Calculated properties

transition-state theory on optB88-vdW//r2SCAN+rVV10 run on amorphous SiO2 with 4.1 OH per nm², reaction [C2H3O2]* + MoO2Cl2 → Cl* + [C2H3O2]MoO2Cl at a full inhibitor layer of acetic acid (bound by AcOH + OH* → C2H3O2* + H2O; 3.4 per nm²), 1.45 nm² cell, gas at 10 Pa (remark: not checked against measurements; a higher saddle may lie on the way; an unconfirmed saddle; one patch of a glass that a learned potential made; the slab has a lower form; with estimated vibrations) finished: log10 of the first-order rate constant for reaction of the adsorbed species, in s⁻¹, at 400 °C = 1.3